Calculated properties

We ran DFT-HSE06 on Zn on Al's site next to a vacancy of O in alpha-Al2O3 (R-3c) (charge 0, spin 1/2, about C1 symmetry, nucleus: Al with 5 O at 1.79 to 1.98 Å, 2.79 Å from the atom with the most spin) (remark: the isotropic part lacks core polarization) and found that its ²⁷Al principal hyperfine constant Aii (smallest in magnitude) is 17.7 MHz, its ²⁷Al principal hyperfine constant Aii (middle in magnitude) is 17.8 MHz and its principal ²⁷Al hyperfine coupling of largest magnitude is 32.7 MHz.
We ran binary-encounter-Bethe (BEB) theory on G0W0 levels//ωB97X-D3(BJ) on gaseous InCl(OMe) (name: chloro(methoxo)indium) (remark: this method missed its lab check) and found that its σ_max (total electron-impact ionization) is 12.8 Å².
We ran r2SCAN+rVV10 on the reaction Si-O + H2 → Si-H + H-O of one molecule with one Si-O bond in amorphous SiO2 of low density (at one 1.63 Å bond picked for a low transition state, with the attacked Si bonded to 4 O, and the leaving O to 2 Si at an angle of 125° to the bond) (remark: this method missed its lab check on reaction energies; the glass is a bond-switching model) and found that its reaction energy ΔE referenced to the isolated molecule and the bare glass, negative if favorable is 0.91 eV.
When the Al_{Si}-Mg_{Si} complex in 4H-SiC (4H polytype, charge -1, spin 1, on the hexagonal site of Si and the quasi-cubic site of Si, about Cs symmetry, nucleus: Si with 4 C at 1.85 to 1.89 Å, 3.84 Å from the atom with the most spin, mean of 2 alike) is calculated with DFT-HSE06 (remark: the isotropic part lacks core polarization), the ²⁹Si isotropic hf coupling (Axx + Ayy + Azz)/3 is 14.2 MHz and the axial spin-dipolar term b of the ²⁹Si A-tensor (A∥ = a_iso + 2b) is -0.51 MHz.
We ran r2SCAN ΔSCF on an O atom (of a hydroxyl; neighbours Ga at 1.92 Å (which has 4 O), Zn at 2.11 Å (5 O), Zn at 2.19 Å (4 O); H at 0.987 Å; 0.99 Å from the defect) at interstitial H (charge -1; as a hydroxyl; nearest metals Ga at 2.5 Å, Zn at 2.6 Å, Zn at 2.6 Å, Zn at 2.9 Å and Ga at 2.9 Å) in a-In–Ga–Zn–O with cation ratio In:Ga:Zn = 1:1:4 (remark: a learned potential made the glass; it may ionize in a larger cell; metals trap two of the electrons, and in HSE06 such forms are almost never as stable as charge +1; without the cell's charged background, about 0.2 eV higher per unit of positive charge) and found that its O 1s core-level shift (CLS) from the mean O binding energy in the pristine film is 1.69 eV.
We ran harmonic transition-state theory on RPBE//rev-vdW-DF2 on the reaction TiCpCl3* → TiCl3* + (Cp)* on Si-terminated C54-TiSi2(111) precovered with 3.7 N(CH3)2 per nm² (1.36 nm² cell) (remark: the surface itself rearranges; the layer rearranges into a higher form than its reference, and a lower one may exist; a lower path may have been missed; only an estimate, as no saddle converged; may be too fast, as any rise to the separated fragments isn't counted; the reactant is unbound in this method, so this means little) and found that its lg(k_fwd/s⁻¹) at 200 °C is -30.5, its lg(k_fwd/s⁻¹) at 300 °C is -22.9 and its lg(k_fwd/s⁻¹) at 400 °C is -17.6.
We ran DFT-PBEsol on antipolar orthorhombic (Pbca) HfO2 with Y on 6.25% of the cation sites and compensating vacancies on 1.56% of the O sites (clamped to the polar phase's (111) plane at +1% biaxial strain, in its own lowest orientation, one quasi-random Hf30Y2O63 cell) (remark: not checked against measurements) and found that its energy difference from the polar Pca2_1 film, E − E_film(Pca2_1) is -9.1 meV per formula unit.
When gaseous As(OMe)2 (name: dimethoxoarsenic) is calculated with binary-encounter-Bethe (BEB) theory on Hartree-Fock orbitals with an ωB97M-V threshold (remark: this method missed its lab check), the σ_max (total electron-impact ionization) is 11.8 Å².
When an O atom (bonded to 3 Hf at 1.96 to 2.24 Å; 1.9 Å from the defect's centre; 3.8 Å into the amorphous HfO2 from the interface) at an O vacancy (charge +2; 4.2 Å into the amorphous HfO2 from the interface) in a stack of a-HfO2/1L-WSe2 heterostructure is calculated with PBEsol ΔSCF on HSE06+D3(BJ) geometries (remark: atoms' shifts narrowly missed their lab check; one small model of the interface; atoms move off their sites), the O 1s BE shift vs. the same atom without the defect is 0.80 eV, the initial-state O 1s binding energy shift relative to the same atom in the defect-free structure is 0.76 eV and the final-state contribution to the O 1s core-level shift relative to the same atom without the defect is 0.04 eV.
When a bilayer of GaSe-type GaInSe2 (Se-Ga-In-Se from the bottom) on SnSe2 sliding from AbC AccA to AbC BaaB stacking (sites lettered from the bottom, anions in capitals, strained to a common lattice) is calculated with DFT (LDA) (remark: not checked against measurements), the a is 3.797 Å, the change in electrostatic potential difference across the slab (vacuum above minus vacuum below) is -118.9 mV, the reversible 2D polarisation P⊥ (half the absolute change in perpendicular dipole moment per unit area) is 0.527 pC/m, the sliding barrier out of AbC AccA stacking is 22.37 meV per unit cell, the area-normalized sliding barrier for sliding away from AbC AccA stacking is 1.792 meV/Å² and the energy barrier to sliding out of AbC BaaB stacking is 15.48 meV per unit cell.
When the band of the O-H stretch of OH bonded to Ga (one mode per cell) at the reacting site after the step O-AlCl2* + H2O → O-AlCl(OH)* + HCl (earlier: AlCl3 monomer binds at O-H and loses Cl as HCl) on a-InGaZnO4 surface at a coverage of 6.9 OH/nm² (1.2 nm² cell) is calculated with r2SCAN+rVV10 (remark: one small patch, and a learned potential made the glass; noisy force constants; the product may have lower forms), the Cartesian IFC between the bonded atoms in the bond direction is 49.7 eV/Å².
We ran rev-vdW-DF2 on the band of the antisymmetric C-H stretch of CH3 bonded to N (the higher in wavenumber of 2 such; 2 modes per cell) at the reacting site after the step N-Hf(NH2)(NMe2)2* + NH3 → N-Hf(NH2)2(NMe2)* + HNMe2 (earlier: Hf(NMe2)4 binds at N-H and loses NMe2 as HNMe2, then NH3 replaces the grafted group's NMe2 with NH2, releasing HNMe2) on (0001)-oriented β-Si3N4 with 6.0 NH2 and 6.0 NH surface species per nm² (1.5 nm² cell) (remark: the product may have lower forms) and found that its mean bond length ⟨r⟩ of the stretching bonds is 1.103 Å.
When an O atom (bonded to 2 Ga and 1 Zn; 2.94 Å from the defect) at interstitial H (charge -1; as H on metal; nearest metals Ga at 1.6 Å, Zn at 2.1 Å, Ga at 2.9 Å, Zn at 3.0 Å and Zn at 3.3 Å) in amorphous Ga-Zn oxide (Ga:Zn = 1:1) is calculated with HSE06 on r2SCAN geometries (remark: such values missed their lab check; a learned potential made the glass; usually not the lowest form at this charge), the ¹⁷O QCC (C_Q) is 5.93 MHz.
We ran a mean-field microkinetic model on r2SCAN+rVV10//rev-vdW-DF2 (worse than guessing on published processes) on thermal Ru ALD (Ru(cymene)(CHD) + H2) on Ru(10-11) (doses: 10 Pa for 2 s then 100 Pa for 10 s, with 5 s purges, chd: 1,3-cyclohexadiene, cymene: p-cymene) (remark: this model missed its lab check; the model has no sink for the precursor's carbon, so any that stays limits growth; self-limited growth, with solid C favoured) and found that its net number of Ru atoms deposited per unit area per cycle at 400 °C is 0.16 atoms/nm².
We ran LAK on r2SCAN geometries on an In atom (bonded to 5 O; 3.33 Å from the defect) at interstitial H (charge +1; as a hydroxyl; nearest metals Zn at 2.4 Å, In at 2.6 Å, In at 2.7 Å, In at 2.7 Å and Zn at 3.0 Å) in amorphous In-Zn-O with In:Zn = 2:1 (remark: such values missed their lab check, which had only other elements; a learned potential made the glass; includes a lasting rearrangement of the glass) and found that its ¹¹⁵In NMR quadrupolar coupling parameter C_Q is -204 MHz.
When a surface Hf atom (bonded to 6 O, and to C and Zn of the adsorbate; 1.6 Å below the adsorbate-free surface's top heavy atom) beside intact adsorbed ZnMe2 on hydroxylated monoclinic HfO2(-111), with 2.3 terminal OH and 2.3 bridging OH per nm² (coverage 0.76 per nm²) is calculated with HSE06 ΔSCF on r2SCAN+rVV10 geometries (remark: its lab check passed, but had no case like this; its calibration, in a metal, may not carry over; less sure for a transition metal in a compound), the BE(Hf 4f7/2) relative to E_vac of the surface prior to adsorption (single-line experimental calibration) is 21.51 eV.
We ran DFT-HSE06 on P_In near the Al2O3/In-terminated InP(001) interface (0.9 Å into the InP from interface 1, the upper cation-terminated (001) face of InP against Al2O3, at a site bonded to 2 O + 2 P) (remark: one site in one model; includes a wider rearrangement of the stack; a charge may be bound only by the small cell; this method missed its lab check) and found that its effective correlation energy U for defect charge q = +1 is -0.62 eV.
We ran LAK on r2SCAN geometries on a Zn atom (bonded to 5 O; to 4 O without the defect; 2.34 Å from the defect) at interstitial H (charge -1; as a hydroxyl; nearest metals Zn at 2.3 Å, Zn at 2.4 Å, In at 2.6 Å, Ga at 2.6 Å and Ga at 2.7 Å) in amorphous In-Ga-Zn oxide (In:Ga:Zn = 2:3:1) (remark: such values missed their lab check; a learned potential made the glass; metals trap two of the electrons, and in HSE06 such forms are almost never as stable as charge +1; includes a lasting rearrangement of the glass) and found that its C_Q (e²qQ/h) of ⁶⁷Zn is -9.0 MHz.
We ran optB88-vdW//rev-vdW-DF2 on an atom of hydrogen bound to the aluminum-terminated (110) face of Al3Ti already covered with 8.6 iodine atoms per square nanometer (1.4 nm² cell) (remark: the same calculation in rev-vdW-DF2 missed its lab check on clean surfaces; the surface itself rearranges; the layer rearranges into a lower form than its reference; an adsorbed state may be short-lived; the search may have missed a lower arrangement of the layer; may include a further rebuilding of the surface) and found that its reaction energy of formation from gaseous H2 is -0.27 eV and its coverage-induced change in adsorption energy from the clean surface (positive if weaker) is -0.13 eV.
We ran r2SCAN+rVV10 + transition-state theory with a kT/h prefactor on the oxygen vacancy near the interface between a HfO2/SiO2 stack and Si0.5Ge0.5(001) strained to the silicon lattice (0.7 Å into the amorphous SiO2 from interface 1, the upper (001) face of Si0.5Ge0.5 against SiO2, total charge 0, reaction: Si-Si + H2O → Si-OH + H-Si) (remark: one path at one site in one model; not checked against measurements) and found that its order of magnitude, log10(k/s⁻¹), of the forward rate with zero-point vibrational energy correction at 125 °C is 4.4, its order of magnitude, log10(k/s⁻¹), of the forward rate with zero-point vibrational energy correction at 400 °C is 8.1, its log10 of the ZPE-corrected reverse rate constant in s⁻¹ at 125 °C is -12.8 and its log10 of the ZPE-corrected reverse rate constant in s⁻¹ at 400 °C is -2.0.
We ran DFT-PBEsol on a single W adatom on two layers of pseudomorphic Ru on Cu(111) (remark: the same calculation in r2SCAN+rVV10 missed its lab check on metal adatoms; the adatom is partly embedded, or the surface buckles under it; probably depends on the cell's size; the added element's arrangement is assumed) and found that its adatom adsorption energy, E_ads = E(slab+atom) − E(slab) − E(atom) is -9.212 eV.
We ran r2SCAN+rVV10 on the reaction W(CO)6 → W(CO)5* + CO* (dissociative adsorption) on clean W(110) (1.13 nm² cell) (remark: this method missed its lab check on barriers; a barrierless path may exist; a higher saddle may lie on the way; a lower path may exist; the saddle covers only a later part of the step; the saddle covers only part of the step) and found that its reverse barrier is 0.66 eV.
When splitting of Ti(CH3)Cl2* into TiCl2* + CH3* on the mixed nitrogen/titanium-terminated TiN(100) surface is calculated with optB88-vdW//rev-vdW-DF2 (remark: this method puts whole depositions too far uphill), the reaction energy for separately adsorbed reactants and products is 0.59 eV.
We ran rev-vdW-DF2 on the band of the antisymmetric Si-C stretch of CH3 bonded to Si (mixed with the rock of CH3 bonded to Si; 2 modes per cell) at the reacting site after the step Si-H* + SiMe3(NMe2) → Si-SiMe3* + HNMe2 on H-terminated Si(100)-(2×1) (one H per dimer atom) (1.2 nm² cell) (remark: the product may have lower forms) and found that its mean bond length ⟨r⟩ of the stretching bonds is 1.886 Å.
When an O atom (in C4H13N2OTi; bonded to H and Ti; donating an H bond to O) of the adsorbed product of the step O-Ti(NMe2)3* + OH → O-Ti(NMe2)2(OH)* + NMe2 (earlier: Ti(NMe2)4 binds at O-H and loses NMe2 as HNMe2) on hydroxylated anatase TiO2(001) at a terminal OH coverage of 4.7 nm⁻² (coverage 0.78 per nm²) is calculated with HSE06 ΔSCF on r2SCAN+rVV10 geometries (remark: its lab check passed, but had no case like this; the real surface's full reconstruction is left out; the product may have lower forms), the BE(O 1s) relative to E_vac of the surface prior to adsorption (single-line experimental calibration) is 536.19 eV and the O 1s BE shift from the substrate signal is 0.43 eV.
When RhF6 adsorbed on Si-terminated MnP-type RhSi(011) (axes b < a < c) precovered with 20.2 Rh per nm² (1.58 nm² cell) is calculated with r2SCAN+rVV10//rev-vdW-DF2 (remark: the same calculation in rev-vdW-DF2 missed its lab check on clean surfaces; an adsorbed state may be short-lived), the adsorbate binding energy (negative = attractive) is -6.56 eV.
We ran PBEsol + non-self-consistent spin-orbit coupling on rescaled r2SCAN geometries on a free-standing 1.1 nm thick (110) film of intermetallic Os2Al3 (I4/mmm) (5 atomic layers, 300 K, current along [1-1-1]) (remark: not checked against measurements) and found that its ballistic conductance per unit width at E − EF = -0.2 eV is 5.26 G₀/nm, its ballistic conductance per unit width at E − EF = -0.1 eV is 5.56 G₀/nm, its ballistic conductance per unit width at E − EF = +0.1 eV is 4.05 G₀/nm and its ballistic conductance per unit width at E − EF = +0.2 eV is 3.43 G₀/nm.
When a recoiling In atom in indium gallium arsenide InGaAs2 (CuAu-ordered zinc blende structure, bonded to 4 As, 144-atom cell at 0 K, kicked along [0.59 -0.24 1], 47° from pointing at a bonded neighbour, on a line that passes 1.1 Å from the As atom 4.7 Å ahead, one trajectory after a recoil of 13.1 eV) is calculated with r2SCAN molecular dynamics, the excess potential energy over the defect-free crystal at t = 834.42 fs is 6.58 eV and the excess potential energy over the defect-free crystal at t = 1254.42 fs is 5.30 eV.
When gaseous Ru(NH2)(hfac)(CO)2 (name: amidodicarbonyl(hexafluoroacetylacetonato)ruthenium) is calculated with ωB97M-V//ωB97X-D3(BJ) (remark: not checked against measurements), the vertical ionization potential is 8.62 eV, the ionization energy (adiabatic) is 7.93 eV, the E(neutral) − E(anion) with both at the neutral equilibrium geometry is 1.26 eV and the adiabatic EA is 2.02 eV.
When gaseous RhCp (name: (cyclopentadienyl)rhodium) is calculated with G0W0@ωB97X-D3(BJ)//ωB97X-D3(BJ) (remark: not checked against measurements), the binding energy of the occupied level numbered 13 from the HOMO, degenerate sets counted once is 17.8 eV, the binding energy of the occupied level numbered 14 from the HOMO, degenerate sets counted once is 22.3 eV and the binding energy of the occupied level numbered 15 from the HOMO, degenerate sets counted once is 26.7 eV.
We ran DD-PBE0 on HSE06 geometries on a Co_{Si} center in sinoite (Si2N2O) (charge -2, spin 3/2, about C1 symmetry, nucleus: Co with 1 O at 1.87 Å and 3 N at 1.95 to 1.96 Å, part of the defect and with the most spin) (remark: transition-metal guests' couplings missed their lab check; the orbital term is left out, and may be large) and found that its ⁵⁹Co Fermi contact coupling constant is -136 MHz and its anisotropic ⁵⁹Co hyperfine parameter b (A∥ = a + 2b) is 22.9 MHz.
When a Cl atom (in ClMoO2; bonded to Mo) of reacted MoO2Cl2 (split into ClMoO2 (on O and Y) and Cl (on Y)) on bixbyite-phase Y2O3 (111) surface after fluorination (3.1 × 10¹⁴ bridging F atoms/cm²) (coverage 0.52 per nm²) is calculated with r2SCAN on r2SCAN+rVV10 geometries (remark: other products may be lower), the ground-state partial charge on Cl from Bader analysis is -0.49 e, the q_Bader(Cl) with the core hole (hole charge included) is 0.13 e and the adsorbate's uptake of Bader electrons in response to core ionisation (overstates the charge transfer) is 0.27.